Simulation summary

We ran r2SCAN meta-GGA on ZnMoN₂ (P6₃mc, hexagonal) and found that its density is 7.49 g/cm³, its energy above competing phases is 8 meV/atom and its cohesive energy is 4.60 eV/atom.
When the HfPtAl (101̄1) surface (P6̄2m, hexagonal) is calculated with r2SCAN meta-GGA, the surface energy is 2.0 J/m2.